The 11 non-hydroxyl O atoms (those within 4 Å of the defect) at interstitial H (charge +1; as a hydroxyl; nearest metals Ga at 2.5 Å, Ga at 2.7 Å, In at 2.8 Å, Ga at 3.3 Å and Ga at 3.9 Å) in low-density amorphous InGaZnO₄ (4.75 g/cm³) was studied in r2SCAN (remark: not checked against measurements; a learned potential made the glass; includes a lasting rearrangement of the glass; without the cell's charged background, about 0.2 eV higher per unit of positive charge), where its average defect-induced change in the initial-state O 1s binding energy of the same atoms equals -0.10 eV.